Calculated properties

| Formula | Space group | Case | Method | Remark | Result |
|---|---|---|---|---|---|
| AlCuIn4Se8 | P-42m | S_{Se} center (next to 1 Al and 2 In), with 6.25% sulfur | optB88-vdW | - | computed maximum gap around the Fermi energy 0.206 eV; computed energy separation between the highest filled and lowest empty states 0.206 eV |
| Au2K3P2Rb | Pm | neutral V_{P} center (site 1 of 2), simulation box of 32 atoms | hybrid DFT (HSE06) | - | computed maximum gap around the Fermi energy 1.077 eV; computed energy separation between the highest filled and lowest empty states 0.070 eV; net magnetic moment of the simulation cell (spin only) 1 Bohr magnetons; largest atomic spin magnetic moment 0.041 Bohr magnetons |
| Al7As2P4Sb | R3m | - | DFT (r2SCAN) | - | computed maximum gap around the Fermi energy 0.398 eV; computed energy separation between the highest filled and lowest empty states 0.398 eV |
| In8S2Se5Te | P3m1 | - | HSE06+D3(BJ) | - | computed maximum gap around the Fermi energy 0.949 eV; computed energy separation between the highest filled and lowest empty states 0.949 eV |
| Pb7S6Se | R-3 | neutral S vacancy, 28-atom cell | GW (G0W0 from r2SCAN) | - | computed maximum gap around the Fermi energy 0.620 eV; computed energy separation between the highest filled and lowest empty states 0.620 eV |
| S2Se8Sn4Ti | P3m1 | neutral Se_{S} center (site 1 of 2), simulation box of 60 atoms | HSEsol+SOC | doubtful: the cells may differ in a second way, such as a distortion that only some of them made, so their differences needn't come from the stated change | computed maximum gap around the Fermi energy 0.604 eV; computed energy separation between the highest filled and lowest empty states 0.604 eV |
| Cd3ZnSeTe3 | Pmm2 | Bi substituting for Te (next to 3 Cd and 1 Zn), 1 in 12 | DD-RSH-CAM | - | computed maximum gap around the Fermi energy 0.591 eV; net magnetic moment of the simulation cell (spin only) 1 Bohr magnetons; largest atomic spin magnetic moment 0.261 Bohr magnetons |
| Al6As5Ga2Sb3 | Cm | neutral Sb_{As} center (site 3 of 5), simulation box of 48 atoms | r2SCANh | - | computed maximum gap around the Fermi energy 0.939 eV; computed energy separation between the highest filled and lowest empty states 0.939 eV |